{"compound": "amorphous InGaZnO4 (cooled at 3 K/ps)", "system": "In atom (neighbours O at 2.10, 2.12, 2.17, 2.21 and 2.41 Å; nearest metal In at 3.18 Å; 2.02 Å from the defect) at an O vacancy (charge +1; the missing O was bonded to 2 In and 1 Zn; nearest metals Zn at 1.9 Å, In at 2.0 Å, In at 2.0 Å, Ga at 3.3 Å and Zn at 3.6 Å)", "method": "r2SCAN meta-GGA", "remark": "not checked against measurements; a learned potential made the glass; this method's Ga and In couplings were 30 to 70% too small in two measured radicals; the isotropic part lacks core polarization; this form is never the stable one in HSE06", "Fermi contact term for ¹¹⁵In [MHz]": 1299, "¹¹⁵In A-tensor principal value (smallest by absolute value) [MHz]": 1265, "¹¹⁵In A-tensor principal value (middle by absolute value) [MHz]": 1266, "¹¹⁵In hyperfine coupling tensor principal component (largest in magnitude) [MHz]": 1366}